revPBE predicts that a neutral H interstitial in hexagonal CN₂Ta₃ (No. 187) (24-atom supercell, elemental reference states) (remark: doubtful: it includes the strain energy of another functional's geometry) has a defect formation energy of 0.04 eV.
DFT (PBE) gives neutral antisite Sb on the In sublattice in trigonal AlAsInSb (No. 156) (36-atom supercell, elemental reference states) (remark: doubtful: it includes the strain energy of another functional's geometry) a defect formation energy of 1.56 eV.
BLYP+D3(BJ) gives a neutral missing S atom (site 8 of 8) in trigonal ordered Cd₀.₁₂₅Zn₀.₈₇₅S (No. 156) (48-atom supercell, elemental reference states) (remark: doubtful: it includes the strain energy of another functional's geometry) a defect formation energy of 3.64 eV.
DFT (PBE) predicts that neutral antisite As on the P sublattice (site 1 of 3) in triclinic AlAs₃Ga₅P₃ (No. 1) (36-atom supercell, elemental reference states) (remark: doubtful: it includes the strain energy of another functional's geometry) has a defect formation energy of 0.35 eV.